First-principles data

Crystal, Symmetry, System, experiment, Theory, Remark, Result
SiGe5N8, "Pm, No. 6", sheared by +1.5% between the [010] and [001] axes, -, GLLB-SC, -, effective mass of electrons 0.29 m₀
spinel CdCr2S4, "Fd-3m, No. 227", "+1% (001) biaxial strain, out-of-plane dimension fixed", "unstrained CdCr2S4 (spinel, Fd-3m): optical gap = 1.6 eV (298 K)", HSE06, -, calculated band gap 2.0 eV
ZnPtP2, "R3m, No. 160", -, -, MS2, -, density of states N(E) averaged over approximately E_F ± 0.2 eV 0.427 states/eV per atom; average v_F 6.541 10⁵ m/s
β-Hg, I4/mmm, -, "Debye temperature = 93 K (β (tetragonal)); Hg (solid, R-3m): Poisson's ratio = 0.364 (83 K), longitudinal speed of sound = 1.7 km/s (solid, probably near melting point)", PET-OMat-S (machine-learned potential), doubtful: it relaxed to a cell whose proportions differ from the given one's by over 8%, single-crystal elastic constant C44 2.15 GPa; Voigt-Reuss-Hill Poisson ratio ν_VRH 0.374; longitudinal sound speed in the polycrystalline material 0.736 km s⁻¹; S-wave velocity of the polycrystalline material 0.330 km s⁻¹; elastic-constant Debye temperature T_D 35.59 K